beta-silicon nitride [P6<sub>3</sub>/m], vacancy on the silicon sublattice, charge -4 by r²SCAN (remark: such values missed their lab check) => N 1s binding energy shift relative to defect-free bulk in the initial-state approximation (single atom 1.1 Å from the defect centre) -4.60 eV, N 1s binding energy shift relative to defect-free bulk in the initial-state approximation (single atom 1.8 Å from the defect centre) -2.35 eV, N 1s ΔBE (initial state, defective minus perfect crystal, 2-atom average at 2.1 Å from the defect center) -2.05 eV, N 1s binding energy shift relative to defect-free bulk in the initial-state approximation (single atom 3.0 Å from the defect centre) -3.94 eV, N 1s ΔBE (initial state, defective minus perfect crystal, 2-atom average at 3.1 Å from the defect center) -4.33 eV